[ωB97M-V//ωB97X-D3(BJ)] gaseous BCl2(OSiMe3), name: dichloro(trimethylsiloxy)borane (remark: not checked against measurements; the ion is at best metastable; a dipole-bound anion wouldn't show in this basis): AEA = -0.30 eV
[PBE0-D3(BJ)//ωB97X-D3(BJ)] gaseous Ru(MeCp), name: (methylcyclopentadienyl)ruthenium (remark: not checked against measurements; a ground state's spin is unsure): AEA = 0.50 eV, VDE (anion) = 0.48 eV
[ωB97M-V//ωB97X-D3(BJ)] gaseous HOBB(OH)2 (remark: not checked against measurements; a ground state's spin is unsure): AEA = 0.13 eV
[ωB97M-V//ωB97X-D3(BJ)] gaseous CH3CH2N(CH2)CH2CH3 (remark: not checked against measurements; the ion is at best metastable): AEA = -0.21 eV
[ωB97M-V//ωB97X-D3(BJ)] gaseous Bi, name: bismuth atom (remark: not checked against measurements): AEA = 1.14 eV
[ωB97M-V//ωB97X-D3(BJ)] gaseous (CH3)2CSH (remark: not checked against measurements): AEA = 0.57 eV
[CCSD(T)//ωB97X-D3(BJ)] gaseous ZrH2F, name: fluorodihydridozirconium (remark: not checked against measurements; a ground state's spin is unsure): AEA = 0.74 eV, VDE (anion) = 0.84 eV
[B2GP-PLYP-D3(BJ)//ωB97X-D3(BJ)] gaseous MoF, name: molybdenum monofluoride (remark: not checked against measurements; a ground state's spin is unsure): AEA = 0.79 eV, VDE (anion) = 0.81 eV
[ωB97M-V//ωB97X-D3(BJ)] gaseous C6F5, name: pentafluorophenyl radical: AEA = 3.22 eV
[r2SCAN-D4//ωB97X-D3(BJ)] gaseous B(CH2Ph)Cl2, name: (benzyl)dichloroborane (remark: not checked against measurements): AEA = 0.52 eV, VDE (anion) = 1.45 eV
[r2SCAN-D4//ωB97X-D3(BJ)] gaseous Ru(O2CH)2, name: bis(formato)ruthenium (remark: not checked against measurements; a ground state's spin is unsure): AEA = 1.29 eV, VDE (anion) = 1.39 eV
[CCSD(T)//ωB97X-D3(BJ)] gaseous Me-amd, name: the neutral radical of the N,N'-dimethylacetamidinato ligand: AEA = 1.75 eV